Simulation summary

formula, symmetry, method, result
MgFeAlCr3O8, P1, r2SCAN+U, mean Bader basin volume (Mg) 5.2 Å³; mean Bader basin volume (Fe) 11.4 Å³; mean Bader basin volume (Al) 3.2 Å³; mean Bader basin volume (Cr) 7.7 Å³; mean Bader basin volume (O) 12.6 Å³
La7Sc, No. 225, DFT-r2SCAN, mean Bader basin volume (La) 35.7 Å³; mean Bader basin volume (Sc) 32.0 Å³
Sr2MgSn6, No. 164, DFT-r2SCAN, mean Bader basin volume (Sr) 21.2 Å³; mean Bader basin volume (Mg) 8.2 Å³; mean Bader basin volume (Sn) 35.0 Å³
Sr2Au4Ga3Si, P-4m2, DFT-r2SCAN, mean Bader basin volume (Sr) 18.7 Å³; mean Bader basin volume (Au) 26.4 Å³; mean Bader basin volume (Ga) 16.6 Å³; mean Bader basin volume (Si) 17.7 Å³
La6PaO12, No. 148, DFT-r2SCAN, mean Bader basin volume (La) 19.0 Å³; mean Bader basin volume (Pa) 16.5 Å³; mean Bader basin volume (O) 15.8 Å³
InGaIrO6, No. 163, DFT-r2SCAN, mean Bader basin volume (In) 11.9 Å³; mean Bader basin volume (Ga) 6.8 Å³; mean Bader basin volume (Ir) 10.5 Å³; mean Bader basin volume (O) 12.1 Å³
Hf3SnC2, P63/mmc, DFT-r2SCAN, mean Bader basin volume (Hf) 12.8 Å³; mean Bader basin volume (Sn) 27.6 Å³; mean Bader basin volume (C) 14.1 Å³
C20H32Cl9In3P4, P1, r2SCAN+rVV10, mean Bader basin volume (In) 15.6 Å³; mean Bader basin volume (C) 12.4 Å³; mean Bader basin volume (P) 12.0 Å³; mean Bader basin volume (H) 6.6 Å³; mean Bader basin volume (Cl) 34.3 Å³
Ba2NiRhZn6, R-3m, DFT-r2SCAN, mean Bader basin volume (Ba) 27.3 Å³; mean Bader basin volume (Ni) 17.8 Å³; mean Bader basin volume (Rh) 23.4 Å³; mean Bader basin volume (Zn) 19.7 Å³
KCu2AsBr6, R-3, r2SCAN+rVV10, mean Bader basin volume (K) 21.4 Å³; mean Bader basin volume (Cu) 18.3 Å³; mean Bader basin volume (As) 16.4 Å³; mean Bader basin volume (Br) 36.9 Å³
Y6Pt2In, Immm, DFT-r2SCAN, mean Bader basin volume (Y) 21.4 Å³; mean Bader basin volume (Pt) 34.5 Å³; mean Bader basin volume (In) 45.3 Å³
MoPd6Cu, No. 123, DFT-r2SCAN, mean Bader basin volume (Mo) 13.2 Å³; mean Bader basin volume (Pd) 15.2 Å³; mean Bader basin volume (Cu) 11.7 Å³
NaTl3Nb4O9(PO4)2, Ama2, DFT-r2SCAN, mean Bader basin volume (Na) 8.6 Å³; mean Bader basin volume (Tl) 29.0 Å³; mean Bader basin volume (Nb) 9.1 Å³; mean Bader basin volume (P) 2.8 Å³; mean Bader basin volume (O) 14.9 Å³
Tl4Mg3Cl10, No. 139, r2SCAN+rVV10, mean Bader basin volume (Tl) 30.8 Å³; mean Bader basin volume (Mg) 5.3 Å³; mean Bader basin volume (Cl) 29.0 Å³
LaPtGa, No. 62, DFT-r2SCAN, mean Bader basin volume (La) 21.2 Å³; mean Bader basin volume (Pt) 26.6 Å³; mean Bader basin volume (Ga) 16.9 Å³
Au8ZnAl2, No. 2, DFT-r2SCAN, mean Bader basin volume (Au) 20.6 Å³; mean Bader basin volume (Zn) 12.1 Å³; mean Bader basin volume (Al) 6.0 Å³